Computed values

Pt₃NiSi₄ (Pm); LAK (remark: doubtful: it includes the strain energy of another functional's geometry); enthalpy of formation: -0.5 eV atom⁻¹